Simulation summary

At the rSCAN level, intermetallic TiSn (P6_3/mmc) (remark: doubtful) shows a Fermi-surface average of v_F of 2.597 10⁵ m/s. At the r2SCAN meta-GGA level, intermetallic Ni3Ga (I4/mmm) shows a Fermi-surface average of v_F of 1.806 10⁵ m/s. According to GGA-PBEsol, the lanthanum gallium antimonide LaGa2Sb (P4/mmm) (remark: doubtful) has a Fermi-surface average of v_F of 6.164 10⁵ m/s. According to r2SCAN meta-GGA, Pt2CuGa (P4/mmm) (remark: doubtful) has a Fermi-surface average of v_F of 5.496 10⁵ m/s. According to AM05, intermetallic CdZr2Mo (P4/mmm) (remark: doubtful) has a Fermi-surface average of v_F of 3.508 10⁵ m/s. According to GGA-PBEsol, intermetallic MgBi (P6_3/mmc) (on the lattice of LiBi) has a Fermi-surface average of v_F of 8.627 10⁵ m/s. According to WC, InCuSb (F-43m) (remark: doubtful) has a Fermi-surface average of v_F of 9.825 10⁵ m/s. According to WC, intermetallic YAgCuSn (F-43m) (on the lattice of YAgCuPb) (remark: doubtful) has a Fermi-surface average of v_F of 8.407 10⁵ m/s. At the LAK level, intermetallic ScRhPtSn (I-4m2) shows a Fermi-surface average of v_F of 3.591 10⁵ m/s. At the DFT-LDA level, intermetallic Ru2CuAl (P2/m) (remark: doubtful) shows a Fermi-surface average of v_F of 2.846 10⁵ m/s. According to OFR2, HfPo (P6_3/mmc) (remark: doubtful) has a Fermi-surface average of v_F of 3.959 10⁵ m/s. According to r2SCAN meta-GGA, the calcium indium antimonide CaIn2Sb (P4/mmm) (on the lattice of CaIn2Bi) (remark: doubtful) has a Fermi-surface average of v_F of 7.645 10⁵ m/s. According to GGA-PBEsol, CsCl-type IrAl (remark: doubtful) has a Fermi-surface average of v_F of 4.038 10⁵ m/s. At the optB88-vdW level, BaSrRhGe (R3m) (-1% biaxial strain in the (0001) plane) (remark: doubtful) shows a Fermi-surface average of v_F of 2.294 10⁵ m/s. According to OFR2, intermetallic HfZr2In (P4/mmm) (remark: doubtful) has a Fermi-surface average of v_F of 2.981 10⁵ m/s. According to r2SCAN+SOC, intermetallic Ti3Sn (Pm-3m) (-2.4% biaxial strain in the (110) plane) (remark: doubtful) has a Fermi-surface average of v_F of 1.912 10⁵ m/s. At the HSE06 hybrid DFT level, CaZrPI (R3m) (on the lattice of SrZrPI) shows a Fermi-surface average of v_F of 1.701 10⁵ m/s. At the r2SCAN+D3(BJ) level, intermetallic Sr3Ga (P4/mmm) (remark: doubtful) shows a Fermi-surface average of v_F of 3.726 10⁵ m/s. According to r2SCAN+D3(BJ), 3R-niobium disulfide (+3% uniaxial strain along [11-20], other dimensions held) has a Fermi-surface average of v_F of 2.087 10⁵ m/s, a strain-induced change in total energy of 9.391 meV/atom and a uniaxial stress σ (positive in tension) of 5.121 GPa. At the TPSS level, the thallium antimonide TlSb2 (P6/mmm) (on the lattice of TlBi2) (remark: doubtful) shows a Fermi-surface average of v_F of 9.408 10⁵ m/s. According to vdW-DF3-opt1, intermetallic TaRh (P4/nmm) (remark: doubtful) has a Fermi-surface average of v_F of 3.948 10⁵ m/s. At the WC level, CsCl-type scandium arsenide (Pm-3m) (remark: doubtful) shows a Fermi-surface average of v_F of 2.911 10⁵ m/s. According to HSE06 hybrid DFT, B11 TiAg (P4/nmm) (+1.6% uniaxial strain along [110], other dimensions held) (remark: doubtful) has a Fermi-surface average of v_F of 5.353 10⁵ m/s. According to r2SCAN+rVV10, Pb2TeSe (P4/mmm) (remark: doubtful) has a Fermi-surface average of v_F of 3.814 10⁵ m/s. At the r2SCAN meta-GGA level, indium(I) selenide (P-3m1) (remark: doubtful) shows a Fermi-surface average of v_F of 7.693 10⁵ m/s. According to TPSS, intermetallic Ag2NiAu (P4/mmm) has a Fermi-surface average of v_F of 4.513 10⁵ m/s. According to SCAN, In2Bi (Fm-3m) (remark: doubtful) has a Fermi-surface average of v_F of 5.691 10⁵ m/s. According to MS2, tin selenide (Pm-3m) (remark: doubtful) has a Fermi-surface average of v_F of 7.678 10⁵ m/s. According to GGA-PBEsol, α-tantalum hemicarbide (remark: doubtful) has a Fermi-surface average of v_F of 4.061 10⁵ m/s. According to AM05, intermetallic MgZnIn2 (R-3m) (on the lattice of AgZnIn2) (remark: doubtful) has a Fermi-surface average of v_F of 12.07 10⁵ m/s. According to HSE06 hybrid DFT, AgInSTe (R3m) (remark: doubtful) has a Fermi-surface average of v_F of 3.287 10⁵ m/s. According to DFT-LDA, intermetallic MgCa (Pm-3m) (remark: doubtful) has a Fermi-surface average of v_F of 5.104 10⁵ m/s and a Hill-averaged Poisson ratio of 0.270.